DFT results

U2GeSi5 (space group I4/mmm, tetragonal) by DFT (PBEsol) → incompressibility 143 GPa
Al2MgSi10O24 (space group P1, triclinic) by r2SCAN meta-GGA → self-trapping energy E_ST for electrons 1.00 eV, electron polaron level below the CBM 2.93 eV, depth of the self-trapped electron level on Mg 2.93 eV
Pt6RhGe(110) (space group Fm-3m, cubic) by r2SCAN meta-GGA → surface formation energy 1.68 J/m^2
Sn3Pt2Mg (space group I-42d, tetragonal) by DFT (PBEsol) → mass per unit volume 9.97 g/cm^3, energy relative to the most stable decomposition products -2 meV atom⁻¹, D(E_F) 0.45 per eV per atom